* GdNiSi [P4/nmm, tetragonal], (100) slab, slab thickness = 8.0 Å: PBEsol average distance from each atom to its closest neighbor 2.445 Å, slab thickness between the outermost nuclei 6.106 Å, minimum nearest-neighbour distance 2.269 Å
* MoReSe4 [Pmma], sheet, 2 layers: PBE+D3(BJ) average distance from each atom to its closest neighbor 2.513 Å, thickness excluding van der Waals radii 9.991 Å, average interlayer spacing 6.405 Å
* ZnSiN₂ [R3̄m, rhombohedral], (112̄0) slab, slab thickness = 7.1 Å: PBE average distance from each atom to its closest neighbor 1.910 Å, slab thickness between the outermost nuclei 5.881 Å, minimum nearest-neighbour distance 1.815 Å
* baddeleyite-type TaNO, (001) slab, slab thickness = 10.3 Å: PBE average distance from each atom to its closest neighbor 1.970 Å, slab thickness between the outermost nuclei 9.926 Å, minimum nearest-neighbour distance 1.912 Å
* vacancy-ordered double perovskite Cs2MoCl6 [Fm-3m], (111) surface, 12.2 Å film: PBE average distance from each atom to its closest neighbor 2.685 Å, slab thickness between the outermost nuclei 8.908 Å, minimum nearest-neighbour distance 2.391 Å
* perovskite NaMgF₃ [Pnma, orthorhombic], (001) slab, slab thickness = 10.7 Å: r2SCAN average distance from each atom to its closest neighbor 2.015 Å, slab thickness between the outermost nuclei 9.765 Å, minimum nearest-neighbour distance 1.890 Å
* FeB-type HfSi, (001) slab, slab thickness = 13.1 Å: PBE average distance from each atom to its closest neighbor 2.572 Å, slab thickness between the outermost nuclei 12.15 Å, minimum nearest-neighbour distance 2.431 Å
* TiTaAl₄ [Amm2, orthorhombic], (010) slab, slab thickness = 7.8 Å: PBEsol average distance from each atom to its closest neighbor 2.731 Å, slab thickness between the outermost nuclei 6.176 Å, minimum nearest-neighbour distance 2.672 Å
* NbMoN₂ [P3m1, trigonal], (112̄0) slab, slab thickness = 7.3 Å: PBE average distance from each atom to its closest neighbor 2.103 Å, slab thickness between the outermost nuclei 5.780 Å, minimum nearest-neighbour distance 2.008 Å
* MgZn₅O₆ [P31m, trigonal], (101̄0) slab, slab thickness = 14.8 Å: PBE average distance from each atom to its closest neighbor 1.965 Å, slab thickness between the outermost nuclei 13.19 Å, minimum nearest-neighbour distance 1.881 Å
* Al2SeS [Pmn21], (100) surface, 5.6 Å film: PBE average distance from each atom to its closest neighbor 2.275 Å, slab thickness between the outermost nuclei 4.361 Å, minimum nearest-neighbour distance 2.169 Å
* WGeSi, slab model of the (100) surface, ~8 Å thick, outermost Ge replaced by Pt: PBE average distance from each atom to its closest neighbor 2.604 Å, thickness excluding van der Waals radii 6.697 Å, substituent–host nearest-neighbor distance in the film 2.639 Å
* ordered W₀.₅Mo₀.₅ [Cmmm, orthorhombic], (010) slab, slab thickness = 9.0 Å: PBE average distance from each atom to its closest neighbor 2.684 Å, slab thickness between the outermost nuclei 6.593 Å, minimum nearest-neighbour distance 2.679 Å
* IrCuAl2, (110) film, about 8 Å thick, with Ta for the outermost Al: PBEsol average distance from each atom to its closest neighbor 2.558 Å, thickness excluding van der Waals radii 6.707 Å, substituent–host nearest-neighbor distance in the film 2.584 Å
* rock-salt LaSe, (110) slab, slab thickness = 8.5 Å: r2SCAN average distance from each atom to its closest neighbor 2.986 Å, slab thickness between the outermost nuclei 6.595 Å, minimum nearest-neighbour distance 2.920 Å
* Pt3Al [Pm-3m], (111) surface, 6.7 Å film: PBEsol average distance from each atom to its closest neighbor 2.700 Å, slab thickness between the outermost nuclei 4.422 Å, minimum nearest-neighbour distance 2.694 Å